Computed values

Formula & Space group & Theory & Result \\
\hline
LaAlGe2 & Cmcm & DFT-r2SCAN & plasma frequency 5.23 eV; square root of the mean-square Fermi velocity 8.17 ×10⁵ m/s; ρ_0λ product 16.5 ×10⁻¹⁶ Ω m²; lowest Drude plasma frequency 2.74 eV; largest principal plasma frequency 7.11 eV; ρλ product along the best axis 9.78 ×10⁻¹⁶ Ω m² \\
BaPuCl5 & C2/c & r²SCAN+U & mean Bader charge on barium atoms 1.66 e; mean Bader charge on plutonium atoms 2.08 e; mean Bader charge on chlorine atoms -0.75 e \\
NaPuMo2O8 & I-4 & r²SCAN+U & electron occupation of the 2p subshell per oxygen atom 4.8; mean energy of the filled oxygen 2p states measured from the valence band edge -4.35 eV \\
K2BiNpS4 & P2/m & r²SCAN+rVV10 & electron effective mass along b 0.25 mₑ; effective mass of electrons at an angle of 7° to the normal of the (100) plane 0.90 mₑ; effective mass of electrons at an angle of 7° to the crystallographic c axis 3.2 mₑ \\